DFT results

Au3InAl (P21/m); PBEsol (remark: without LO-TO splitting); highest optical phonon frequency at Γ 274 cm-1
Zr8C3N2 (110) (C2/m), 16.7 Å thick layer; LDA; vacuum work function 2.59 eV
LiRhS2 (P-3m1); TASK; harmonic mean of the directional hole effective masses 1.127 m0
Hf4CN (110) (I41md), 5.3 Å thick layer; r2SCAN; E_surf 2.59 J/m²
TaW2Mo8 (001) (C2/m), 5.9 Å thick layer; r2SCAN; E_surf 3.58 J/m²
ordered Hf0.5Ti0.5N (I41/amd), neutral hafnium vacancy, 32 atoms per supercell; PBEsol; DOS near EF (about ±0.4 eV) 0.366 states/eV per atom
CaAg2In (P63/mmc), (10-10) surface, 12.3 Å film; PBEsol; calculated Eg 0.00 eV
TiRuIrSn (I-4m2), tin-site bismuth, site fraction 1/8; r2SCAN+SOC (remark: doubtful: it includes the strain energy of another functional's geometry); energy of substitution 1.96 eV
Ba2LaNbO6 (C2/m), oxygen-site phosphorus (5-fold site), site fraction 1/24; HISS; calculated gap between the highest occupied and lowest unoccupied levels 1.912 eV; total spin magnetic moment of the cell 1 μ_B; max. atomic spin moment ms 0.526 μ_B
MgGa2GeN4 (I-42m), S substituting for N, 25% S; r2SCAN; lattice constant a 4.831 Å; c 9.331 Å; relative change in volume per atom 18.05 %
Zr6PdIn (I4/mmm); r2SCAN; DOS near EF (about ±0.2 eV) 0.793 states/eV per atom
Nb6NiCu (I4/mmm), (100) surface, 6.9 Å film; WC; vacuum work function 4.06 eV
GaAlSe3 (C2/m); vdW-DF-C09 (remark: doubtful: it includes the strain energy of another functional's geometry); E_f -0.64 eV per atom
Ca3MnCo2Ru3P6 (F222); PBEsol; mean atomic volume 14.8 Å^3/atom
YNbAsO (P4/nmm), neutral arsenic vacancy, 32-atom supercell, referenced to the pure elements; MACE-MPA-0 (machine-learned potential); E_f 2.41 eV
Y2Ge3 (Immm), (001) surface, 12.5 Å film; r2SCAN+SOC; E_surf 1.83 J/m²